Compound; Space group; Case; Theory; Result
NaCuZr₂F₁₁; P-1; -; r2SCAN+U; "magnitude of the Cu quadrupole coupling constant 135 MHz; position of the highest-frequency peak in the copper NQR spectrum 68.6 MHz; principal EFG component Vzz at the Zr site 6.52 ×10²¹ V/m²; EFG asymmetry parameter η at the Zr site 0.46; magnitude of the Zr quadrupole coupling constant 27.7 MHz; position of the highest-frequency peak in the zirconium NQR spectrum 8.02 MHz"
Mg₅Ir₆Si; Immm; 193Ir nuclear gamma resonance (NGR) spectrum; r2SCAN meta-GGA; mean isomer shift δ with respect to metallic iridium -0.36 mm/s
SbP₂O₇; P2₁/c; -; r2SCAN shifted to the HSE06 gap; "b-axis refractive index at 589 nm 1.72; n at 589 nm along the indicatrix axis 25° from the crystallographic c axis 1.72; 589 nm refractive index along an indicatrix axis inclined at 25° to a 1.74"
DyAgPb; P6₃mc; -; r2SCAN meta-GGA; bulk modulus K 72 GPa
AcPdI; R-3m; -; r2SCAN+rVV10; "DOS effective mass md* of the conduction band 3.0 m_0; electron effective density of states (Nc) at 300 K 1.3e+20 per cm³; energy difference between the first and second conduction bands 0.48 eV; effective mass (holes) 0.72 m_0; DOS effective mass m*_DOS (holes) 4.9 m_0; Nv at 300 K 2.7e+20 per cm³"
Li₄SnSe₄; Pnma; -; r2SCAN meta-GGA; "principal EFG component Vzz at the Sn site 4.31 ×10²¹ V/m²; EFG asymmetry parameter η at the Sn site 0.07"
double perovskite cesium silver indium bromide; -; -; r2SCAN+rVV10; "principal EFG component Vzz at the Cs site 0.00 ×10²¹ V/m²; principal EFG component Vzz at the Ag site 0.00 ×10²¹ V/m²; principal EFG component Vzz at the In site 0.00 ×10²¹ V/m²; principal EFG component Vzz at the Br site 31.2 ×10²¹ V/m²; EFG asymmetry parameter η at the Br site 0.00; magnitude of the Br quadrupole coupling constant 233 MHz"
Na₆OCl₄; R-3c; -; r2SCAN meta-GGA; "shortest Na–O distance 2.23 Å; shortest Na–Cl distance 2.72 Å"
Na₂Se₂O₇; P-1; -; r2SCAN meta-GGA; "modulus of elasticity in shear 15.8 GPa; elastic modulus 40.3 GPa; Poisson ratio 0.27; density 3.41 g/cm^3; incompressibility K 28.8 GPa; universal anisotropy factor AU 1.3"
SnGeS₃; P2₁/c; -; r2SCAN+SOC; "SOC-induced valence-band spin splitting 0.00 meV; valence-band spin-splitting coefficient α 0.00 eV Å; magnitude of the conduction-band spin splitting 0.00 meV; SOC-induced spin-splitting parameter α (conduction band) 0.00 eV Å"
CrNb3Te6; P6322; -; r2SCAN+rVV10; "shortest Cr–Te distance 2.74 Å; shortest Nb–Te distance 2.79 Å"
Ca3Ga9Al2; Immm; -; r2SCAN meta-GGA; "interband ε2 at 0.5 eV 89; interband ε2 at 0.75 eV 42; interband ε2 at 1 eV 27; interband ε2 at 1.25 eV 28; interband ε2 at 1.5 eV 28; interband ε2 at 2 eV 32"